Calculated properties

Q: What does r2SCAN+rVV10 give for initially bare β-Si3N4(10-10), after replacing 2 N by 3 O at 4.5 places per nm² (1.32 nm² cell) (remark: a rebuilt layer, which a real surface needn't reach; from a provisional projection; the slab may be too thin)?
A: The pre-modification mean ICOHP of the back bonds to N that survive, at surface Si that becomes bonded to 1 added O is -8.53 eV and the ICOHP_avg,after of retained Si–N back bonds for surface Si coordinated by 1 added O is -8.17 eV.

Q: What does r2SCAN+rVV10 give for the previously adsorbate-free (10-10) face of GaN loaded with 3.0 HCl per square nanometer (surface area of 0.99 nm² per cell) (remark: from a provisional projection)?
A: The pre-modification mean ICOHP of the back bonds to N that survive, at surface Ga that becomes bonded to 1 added Cl is -6.69 eV and the ICOHP_avg,after of retained Ga–N back bonds for surface Ga coordinated by 1 added Cl is -5.49 eV.